Crystal  Space group  Case  Theory  Energy relative to the C2/m order with 71% unlike pairs [meV/atom]
CsRbPdSe2  C2/m  C2/m order with 36% unlike pairs  hybrid DFT (HSE06)  -3.380